Calculated properties

Crystal & Symmetry & Case & Functional & Remark & E_vac − E_VBM [eV] \\
\hline
Rb2PdF3Br & Amm2, #38 & (110)-oriented surface, film thickness 5.4 Å & HSE & doubtful: the cells may differ in a second way, such as a distortion that only some of them made, so their differences needn't come from the stated change & 6.0 \\
K2Mg2Si2O7 & P-31m, #162 & (10-10)-oriented surface, film thickness 8.8 Å & r²SCAN & - & 4.3 \\
LiLuTe2 & R-3m, #166 & (11-20)-oriented surface, film thickness 18.9 Å & r²SCAN & - & 5.1 \\
Zr2Pt3Se10 & C2/m, #12 & two-dimensional (2D) nanosheet, 1 monolayer & DFT-LDA & - & 5.5 \\
Pb2CdS2Se & P1, #1 & (010)-oriented surface, film thickness 8.4 Å & r2SCAN+rVV10 & - & 4.9 \\
In2Ga2STe5 & Cm & (010) surface, 6.2 Å film & HSE & doubtful: the cells may differ in a second way, such as a distortion that only some of them made, so their differences needn't come from the stated change & 5.8 \\
B2NP & P-4m2 & (100) surface, 7.2 Å film & HISS & - & 5.7 \\
HgInPSe & R3m & (11-20) surface, 10.5 Å film & WC & - & 5.2 \\
LaCO & C2/m & (010) surface, 7.9 Å film & r²SCAN & - & 4.7 \\
SrS & - & (001) thin film, approximately 15 Å thick, with Zn on the outermost Sr sites & BLYP & - & 6.3 \\
LaH2Cl & - & neutral H vacancy (6-fold site) in a sheet, 72-atom cell & HSE12s & - & 5.0 \\
ZrTeS4 & - & neutral tellurium vacancy in a sheet, 36 atoms/cell & TM & - & 6.4 \\
RaAg2SnS4 & I222, #23 & (010)-oriented surface, film thickness 7.2 Å & SCAN+rVV10 & - & 6.1 \\
GaMoO4F & P4/nmm, #129 & (100)-oriented surface, film thickness 16.9 Å & HSE & - & 9.2 \\
MgSnFeF6 & C2 & (100) surface, 10.5 Å film & HSE & - & 5.7 \\
CsTlO2 & R-3m, #166 & (11-20)-oriented surface, film thickness 7.1 Å & WC & - & 4.1 \\
Mo5S7SeTe2 & - & sheet & WC & doubtful & 5.6 \\
MgHg2Te3 & Imm2 & (010) surface, 20.6 Å film & GGA-PBEsol & - & 5.3 \\
MgTe & R-3m & sheet, 1 layer & HSE06+D3 & - & 6.5 \\
MgHg2Se3 & Imm2, #44 & (010)-oriented surface, film thickness 12.9 Å & r2SCAN+D3(BJ) & - & 6.0 \\
ordered CsCl0.75Br0.25 & I4/mmm, #139 & (100)-oriented surface, film thickness 7.0 Å & HLE17 & - & 6.8 \\
SrBeAsH & P3m1 & (11-20) surface, 9.9 Å film & DFT-LDA & - & 4.3 \\
AgH3NBr & P21/m, #11 & (010)-oriented surface, film thickness 5.9 Å & vdW-DF2 & - & 5.6 \\
Y3Sc2AlN6 & C2/m, #12 & (010)-oriented surface, film thickness 4.9 Å & HISS & - & 3.1 \\